DFT results

a free-standing (100) slab of tetragonal (P42/nmc) HfO2 with 8 cation layers (Miller indices refer to a 3.6 × 3.6 × 5.2 Å cell, 1 O per 37 Å² cell on each surface replaced by 2 Cl each) was studied in r2SCAN+rVV10 (remark: not checked against measurements; it may have no barrier to the lower form; rough, as the bare film leaves this phase; only metastable), where its reaction energy relative to the bare film per O replaced by 2 Cl, consuming HCl and releasing H2O (negative if favorable) equals -2.083 eV.
an unsupported 8-cation-layer (011) slab cleaved from ferroelectric o-Hf0.5Zr0.5O2 (Pca21) (polar axis along c, alternating Hf and Zr planes, 3 HCl adsorbed per 37 Å² surface cell on each side) was studied in r2SCAN on r2SCAN+rVV10 geometries (remark: not checked against measurements; includes the effect of the field from its faces' net charge; it may have no barrier to the lower form; rough, as the bare film leaves this phase; only metastable), where its ΔE_ads per HCl vs. the bare slab (exothermic if negative) equals -1.008 eV.
Within LDA on r2SCAN+rVV10 geometries, an unsupported 5-cation-layer (111) slab cleaved from ferroelectric o-ZrO2 (Pca21) (polar c axis, -3% in-plane biaxial strain, 1 OH⁻ on the P+ face and 1 H⁺ on the P− face per 43 Å²) (remark: not checked against measurements; rough, as the bare film leaves this phase) is found to have a reaction energy relative to the bare film per pair of charges added to the surfaces, with uptake of H2O (negative if favorable) of -1.482 eV.
a freestanding (0001)-oriented film of wurtzite ZnO (P63mc, 2 cation layers thick) (2×2 cell, with 1 × (O²⁻ added on the positive face and O²⁻ taken off on the negative face) per 36 Å² cell, faces named by its polarization as cut) was studied in PBEsol on r2SCAN+rVV10 geometries (remark: not checked against measurements; the film left that phase as it relaxed, and what it became depends on the search; the phase may yet survive in DFT; rough, as the bare film leaves this phase), where its E(film with charges on its faces) − E(bare film), per charge pair equals -0.024 eV.